First-principles data

MgS3Zn2 in Cmc2_1, No. 36, (100) surface, 11.6 Å thin film / hybrid DFT (HSE06) / mean nearest-neighbour (NN) spacing: 2.319 angstrom / slab thickness between the outermost nuclei: 10.05 angstrom / shortest interatomic distance d_min: 2.247 angstrom
HfGe2SiO8 in Pm, neutral Si vacancy, 48-atom cell, from the pure elements / r²SCAN+D3(BJ) / defect formation enthalpy ΔHf: 13.95 eV
anticotunnite Li2O, (001) surface, 5.8 Å thin film / DFT (PBEsol) / surface energy: 0.60 J m⁻²
As2B4PSb in Cm, No. 8, neutral P on the Sb site, pure-element reservoirs, 48-atom supercell / DFT (LDA) (remark: doubtful: it includes the strain energy of another functional's geometry) / defect formation enthalpy ΔHf: -1.55 eV
Y2MnAuC in P4/mmm, N substituting for C, 1 in 6 / DFT (r2SCAN) / substitution energy: -2.32 eV
Nb2MoCN2 in P3m1 / optB88-vdW / mean density of states in a window of roughly ±0.4 eV centred on EF: 0.230 states/eV per atom
L21 AlCo2Mn, (110) surface, 9.9 Å thin film / DFT (r2SCAN) / work function φ: 4.74 eV
HfPt4S2Se8, Sb substituting for Se (site 6 of 8) in a sheet, substituted fraction x = 1/16 / DFT (r2SCAN) / lattice parameter a: 3.676 angstrom / b-axis lattice constant: 15.70 angstrom / height difference Δz between the highest and lowest atoms: 3.367 angstrom / mean distance between the dopant and its 3 nearest neighbours: 2.654 angstrom / relative variation of the area per atom: -0.500 %
MgO4Zn3 in I4/mmm, No. 139, (100) surface, 8.5 Å thin film / hybrid DFT (HSE06) / CBM depth below vacuum: 2.92 eV
Au3CuPd in Cm, No. 8 / PET-OMAD-S (machine-learned potential) / cell volume per atom: 15.4 Å^3/atom
C2TaZr in P3m1, No. 156, neutral Zr-site vacancy (site 3 of 3), pure-element reservoirs, 36-atom supercell / DFT (r2SCAN) / defect formation enthalpy ΔHf: 7.65 eV
InLa2Ni2 in P4/mbm, No. 127, (100) surface, 3.8 Å thin film / WC (remark: doubtful) / mean density of states in a window of roughly ±0.2 eV centred on EF: 0.738 states/eV per atom
P2Pd7Sn in Fmmm, No. 69, (110) surface, 4.0 Å thin film / AM05 / computed energy band gap: 0.00 eV
Au8Pd2Y in C2/m, No. 12, (100) surface, 21.6 Å thin film / hybrid DFT (HSE06) (remark: doubtful: it includes the strain energy of another functional's geometry) / surface energy: 1.07 J m⁻²
Ag3Al3Cu2 in P3m1, No. 156, neutral Cu-site vacancy (next to 3 Ag and 9 Cu), pure-element reservoirs, 32-atom supercell / DFT (r2SCAN) / defect formation enthalpy ΔHf: 0.74 eV
NbW2MoS8 in Imm2, neutral S vacancy (site 2 of 4), 24-atom cell, from the pure elements / MACE-MPA-0 (machine-learned potential) (remark: doubtful: it includes the strain energy of another functional's geometry) / defect formation enthalpy ΔHf: 2.26 eV